Crystal & System & Theory & Remark & Bader net charge on hydrogen [e] \\
\hline
interstitial H in amorphous In-Ga-Zn oxide (In:Ga:Zn = 1:1:2) & charge 0, with H bonded to Zn at 1.65 Å, Zn at 2.11 Å, and 2.37 Å from the nearest O & r2SCAN & a learned potential made the glass & -0.18 \\